We ran ωB97X-D3(BJ) on the TS of the protolysis NbHCl4(g) + H2(g) → NbH2Cl3(g) + HCl(g) (reaction path with 2S+1 = 1) and found that its Nb-Cl distance (breaking bond) is 2.68 Å, its Nb-Cl Mayer bond order (breaking bond) is 0.50, its H-H distance (breaking bond) is 1.17 Å, its H-H Mayer bond order (breaking bond) is 0.20, its Nb-H distance (forming bond) is 1.80 Å and its Nb-H Mayer bond order (forming bond) is 0.71.
We ran r²SCAN on HSE06 geometries on a substitutional Tc impurity at the Si site in quartz (SiO2) (space group P3221, no. 154) (charge 0, spin 1/2, about C2 symmetry, nucleus: Tc with 4 O at 1.85 to 1.86 Å, part of the defect and with the most spin) (remark: not checked against measurements; the ground state is unsure) and found that its quadrupole coupling eQVzz/h of ⁹⁹Tc is -7.67 MHz.
We ran rev-vdW-DF2 on HI adsorbed on Ir(111) precovered with 2.5 Me-amd per nm² (1.61 nm² cell, Me-amd: N,N'-dimethylacetamidinate) (remark: this method missed its lab check on clean surfaces; an adsorbed state may be short-lived; the clean surface's cell may differ in width; it binds differently on the clean surface) and found that its change in adsorption energy from the clean surface (positive if weaker) is 0.08 eV.
We ran rev-vdW-DF2 on r²SCAN+rVV10 geometries on one H2O molecule in In2O3 (amorphous) (most favorable site in one cell, center to nearest glass atom 2.22 Å before insertion, shortest contact after insertion 1.37 Å for H–O) (remark: not checked against measurements; a learned potential made the glass; for the intact gas, which may also react with the glass) and found that its solution energy (from the free gas, negative if bound) is -0.80 eV.